{"formula": "(211) cubic K4HgGa12Sb4P6 surface", "sg": "#217", "xc": "DFT (r2SCAN)", "remark": "may be polar", "surface energy [J m-2]": 0.64}